Computed values

r²SCAN gives a Bi-for-Ta substitution (Bi_Ta) in Ta2Nb3C5 in R-3m (1 out of 8) a substitution energy of 7.72 eV.
GGA-PBE gives a Sb-for-S substitution (Sb_S) (next to 4 Cd) in Cd5ZnS3Se3 in P3m1 (1 out of 9) (remark: doubtful: it includes the strain energy of another functional's geometry) a substitution energy of 2.40 eV.
DFT-LDA predicts that Bi substituting for S in Au2S in Pn-3m (1 in 8) (remark: doubtful: it includes the strain energy of another functional's geometry) has a substitution energy of 3.54 eV.
r²SCAN gives a Cl-for-S substitution (Cl_S) (site 3 of 3) in Hf2S3Se in P3m1 (1 out of 12) (remark: doubtful: it includes the strain energy of another functional's geometry) a substitution energy of 0.12 eV.
PBE+D3(BJ) gives a P-for-S substitution (P_S) in TaWSSe3 in P3m1 (1 out of 4) a substitution energy of 2.00 eV.
GGA-PBEsol predicts that As at a substitutional site (As_Ge) (site 1 of 2) in 4H-Ge (1 out of 32) (remark: doubtful: it includes the strain energy of another functional's geometry) has a substitution energy of 0.37 eV.
GGA-PBEsol predicts that H substituting for O (next to 3 In and 1 Zn) in CdZnIn4O8 in I-4m2 (1 in 16) has a substitution energy of 4.07 eV.
SevenNet-l3i5 (machine-learned potential) gives a Sn-for-In substitution (Sn_In) in ScInSi2O7 in C2 (1 out of 4) a substitution energy of 1.09 eV.
vdW-DF2 predicts that As substituting for S in Be5O4S in R3m (1 in 4) (remark: doubtful: it includes the strain energy of another functional's geometry) has a substitution energy of 3.60 eV.
PET-OMat-S (machine-learned potential) predicts that a Ba-for-Ca substitution (Ba_Ca) in CaPtSi3 in I4mm (1 out of 5) has a substitution energy of 0.41 eV.
GGA-PBE predicts that an Au-for-Cu substitution (Au_Cu) in ZrCu2Cd in Fm-3m (1 out of 16) has a substitution energy of -0.49 eV.
PBE+D3(BJ) predicts that a P-for-S substitution (P_S) in TiS2 in P-3m1 (1 out of 18) has a substitution energy of 2.00 eV.
GGA-PBEsol gives an Au-for-Pb substitution (Au_Pb) in orthorhombic PbCl2 (1 out of 8) a substitution energy of 3.56 eV.
LAK predicts that a Cl-for-C substitution (Cl_C) in Zr2InC MAX phase (1 out of 8) (remark: doubtful: it includes the strain energy of another functional's geometry) has a substitution energy of 1.64 eV.
GGA-PBE gives Sb substituting for Ge in LaAl2Ge2 in P-3m1 (1 in 12) a substitution energy of 0.36 eV.
SevenNet-0 (machine-learned potential) predicts that an O-for-F substitution (O_F) (site 2 of 3) in Li6F5Cl in P2/m (1 out of 10) has a substitution energy of 3.39 eV.
revTPSS gives an As-for-S substitution (As_S) (next to 6 Mg) in Cd4Mg2S3Se3 in P-3m1 (1 out of 9) (remark: doubtful: it includes the strain energy of another functional's geometry) a substitution energy of 2.93 eV.
PET-OMat-S (machine-learned potential) predicts that Ge substituting for Al (11-fold site) in Cu2Al3 in P-3m1 (under +1.6% of biaxial strain in the (0001) plane, 1 in 27) has a substitution energy of 0.75 eV.
r²SCAN predicts that an Al-for-Si substitution (Al_Si) in MoSiC2 in P63mc (1 out of 8) has a substitution energy of 0.10 eV.
SevenNet-l3i5 (machine-learned potential) gives a Zr-for-Ti substitution (Zr_Ti) in ScTiN2 in Pmmn (1 out of 8) a substitution energy of 0.25 eV.
PBE+D3 predicts that a P-for-Se substitution (P_Se) (next to 1 In and 2 Sb) in InSb3Se2Te4 in P1 (1 out of 6) (remark: doubtful: it includes the strain energy of another functional's geometry) has a substitution energy of 1.28 eV.
r²SCAN gives an As-for-Se substitution (As_Se) in Pb4S2SeTe in R3m (1 out of 4) a substitution energy of 1.71 eV.
optB88-vdW gives a Br-for-Te substitution (Br_Te) (6-fold site) in GeBi2Te4 in R-3m (1 out of 16) (remark: doubtful: it includes the strain energy of another functional's geometry) a substitution energy of -0.62 eV.
PBE+D3 predicts that a Ga-for-Ge substitution (Ga_Ge) in GeSiS4 in I-4 (1 out of 5) (remark: doubtful: it includes the strain energy of another functional's geometry) has a substitution energy of 0.09 eV.